{"formula": "bixbyite In2O3", "sg": "Ia-3, no. 206", "xc": "hybrid DFT (HSE06)", "calculated band gap [eV]": 2.63, "measured": "band gap 2.8 eV (cubic)"}
{"formula": "LuNaS2", "sg": "R-3m, no. 166", "xc": "DFT-PBEsol", "calculated band gap [eV]": 2.08}
{"formula": "La10OSe14", "sg": "I41/acd", "xc": "LAK", "calculated band gap [eV]": 2.10}
{"formula": "Co2Na7O6", "sg": "C2/c, no. 15", "xc": "hybrid DFT (HSE06)", "calculated band gap [eV]": 1.95}